Calculated properties

FeCoNi2 [Pmm2], +1.2% biaxial strain in the (100) plane / MACE-MPA-0 (machine-learned potential) / volume: 11.3 Å³ per atom
4H-carbon, -0.8% uniaxial strain along [0001] / B3PW91 / calculated minimum direct band gap: 7.112 eV [measured: unstrained C (diamond, Fd-3m): smallest direct gap = 7.12 eV (onset of direct absorption, natural diamond, optical absorption)]
Al2SeS [R3m] / PBE+D3(BJ) (remark: doubtful) / volume: 23.0 Å³ per atom
ordered PbZr0.5Ti0.5O3 [Amm2] / LDA / calculated minimum direct band gap: 2.216 eV